Calculated properties

- a-In–Ga–Zn–O with cation ratio In:Ga:Zn = 1:1:4, Ga atom (bonded to 4 O; 3.99 Å from the defect) at interstitial H (charge -1; as H on metal; nearest metals Zn at 1.6 Å, Zn at 1.7 Å, Zn at 2.9 Å, Ga at 3.2 Å and In at 3.5 Å): HSE06 on r²SCAN geometries (remark: such values missed their lab check; a learned potential made the glass; usually not the lowest form at this charge; includes a lasting rearrangement of the glass) quadrupole coupling C_Q of ⁷¹Ga -18.6 MHz
- alpha-Al$_{2}$O$_{3}$ [R$\bar{3}$c], Cl$_{\mathrm{O}}$–H$_{\mathrm{i}}$, charge 0, C1 symmetry, local vibrational mode: the highest of 3, an asymmetric Al-H-Al stretch: DFT (r2SCAN) (remark: rough, as the stretch pulls hard on its neighbours) isotope shift of the harmonic wavenumber (D in place of the defect's H) -727.7 cm-1, harmonic H/D wavenumber ratio (D in place of the defect's H) 1.401
- a-In–Ga–Zn–O with cation ratio In:Ga:Zn = 5:1:6, In atom (bonded to 5 O; 4.00 Å from the defect) at an O vacancy holding one H (charge -1; as H on metal; the missing O was bonded to 3 In; nearest metals In at 1.9 Å, In at 2.2 Å, In at 2.4 Å, In at 2.5 Å and Ga at 3.6 Å): DFT (r2SCAN) (remark: such values missed their lab check, which had only other elements; a learned potential made the glass; it may ionize in a larger cell; metals trap two of the electrons, and in HSE06 such forms are almost never as stable as charge +1; includes a lasting rearrangement of the glass) quadrupole coupling C_Q of ¹¹⁵In -176 MHz, field-gradient asymmetry η 0.59
- polar orthorhombic (Pca21) Hf0.5Zr0.5O2 with La on 6.25% of the cation sites and compensating vacancies on 1.56% of the O sites, (111) film at -1% biaxial strain, one quasi-random Hf15Zr15La2O63 cell, lowest unconstrained path found for polarization reversal in 32 formula units: HSE06 on r²SCAN+rVV10 geometries calculated band gap (at the transition state) 5.18 eV
- the reaction HCO* → CO* + H* on Si-terminated tetragonal WSi2(112): rev-vdW-DF2 C-H distance in the transition state (breaking bond) 1.46 Å, magnitude of the transition state's imaginary frequency (rigid slab) 563 cm-1, net Bader charge on the adsorbate in the transition state -0.73 e, zero-point correction to the forward barrier -0.18 eV
- amorphous In-Ga-Zn oxide (In:Ga:Zn = 2:1:3), O atom (bonded to 2 In and 2 Zn; 3.54 Å from the defect) at interstitial H (charge +1; as a hydroxyl; nearest metals Zn at 2.4 Å, Zn at 2.4 Å, In at 2.7 Å, In at 2.8 Å and In at 2.8 Å): DFT (r2SCAN) (remark: such values missed their lab check; a learned potential made the glass) quadrupole coupling C_Q of ¹⁷O 2.69 MHz, field-gradient asymmetry η 0.43
- amorphous In2O3, In atom (bonded to 6 O; 3.47 Å from the defect) at an O vacancy holding one H (charge +1; as H on metal; the missing O was bonded to 4 In; nearest metals In at 2.0 Å, In at 2.5 Å, In at 2.6 Å, In at 3.0 Å and In at 3.7 Å): DFT (r2SCAN) (remark: such values missed their lab check, which had only other elements; a learned potential made the glass) quadrupole coupling C_Q of ¹¹⁵In -171 MHz, field-gradient asymmetry η 0.56
- bare AlN(10-10), etch step *AlCl2 + Cl2(g) → *AlCl2-Cl + Cl (on 1 Al and 1 N) (Cl2 splitting its Cl-Cl bond; once the site has reacted with 2 Cl2), 0.93 nm² cell: ωB97M-V//r²SCAN+rVV10 (remark: not checked against measurements; a barrierless path may exist; a higher saddle may lie on the way; a lower path may exist; other bonds change too; the product is barely a minimum; the product isn't quite the equation's; the saddle covers only a later part of the step; the saddle covers only part of the step) reverse barrier 0.00 eV
- dissociative attachment (e + N(OH) → OH⁻ + N, gas phase): CCSD(T)//ωB97X-D3(BJ) (remark: not checked against measurements) thermochemical threshold energy at 0 K 1.14 eV
- cuprite (Cu$_{2}$O), C$_{\mathrm{O}}$ defect: DFT (r2SCAN) (remark: this charge state isn't settled) Bader charge of the C atom (defect charge 0) -0.86 e
- threefold-coordinated Si atom (O_3≡Si•) near the interface of SiO$_{2}$ on polar 4H-SiC faces, 4.6 Å into the amorphous SiO2 from interface 1, the Si face, (0001), of 4H-SiC against SiO2, total charge 0, reaction: Si• + H2O → Si-OH + H: r²SCAN+rVV10 (remark: one path at one site in one model; a higher saddle may be missing; more than one step, with one saddle converged; not checked against measurements) energy of the transition state relative to the neutral dangling bond alone and H2O in the gas 0.13 eV
- antipolar orthorhombic Pbca Hf$_{0.5}$Zr$_{0.5}$O$_{2}$ with cation fractions of 12.5% lutetium and 12.5% tantalum, stress-free, one quasi-random Hf12Zr12Lu4Ta4O64 cell: r²SCAN+rVV10 (remark: not checked against measurements) energy relative to the polar Pca21 phase -16.9 meV per formula unit
- reaction Al(CH3)3* → Al(CH3)2* + CH3* on Al/Ni-terminated NiAl(110) precovered with 5.3 CH3 per nm², 0.94 nm² cell: rev-vdW-DF2 (remark: the saddle has no imaginary mode on a rigid slab) Al-C distance in the transition state (breaking bond) 2.20 Å, net Bader charge on the adsorbate in the transition state -0.12 e, zero-point correction to the forward barrier -0.01 eV
- Ru(0001) + 11.9 F/nm² (adsorbed on the bare surface), reaction 1/2 F2(g) → F(surface), 0.76 nm² cell: RPBE//r²SCAN+rVV10 (remark: r2SCAN+rVV10 missed its lab check) mean reaction energy (from zero up to this coverage) -2.54 eV, mean reaction energy (from 7.9 per nm² up to this coverage) -2.26 eV
- alpha-CaGe$_{2}$, r2SCAN structure: r²SCAN+SOC + Boltzmann transport with a constant mean free path (remark: the same calculation in r2SCAN missed its lab check; the mean Hall coefficient's sign depends on the scattering that is assumed) ordinary weak-field Hall coefficient at 295 K (negative if electron-like) (field along a) -82.7 ×10⁻¹⁰ m³/C, ordinary weak-field Hall coefficient at 295 K (negative if electron-like) (field along c) -50.1 ×10⁻¹⁰ m³/C, ordinary weak-field Hall coefficient at 295 K (negative if electron-like) (averaged over directions) -71.9 ×10⁻¹⁰ m³/C
- gas-phase reaction SiBr(CH3)3 → SiBr(CH3)2 + CH3: rev-vdW-DF2//PBE0-D3(BJ) (remark: not checked against measurements) reaction enthalpy at 298 K 366.2 kJ/mol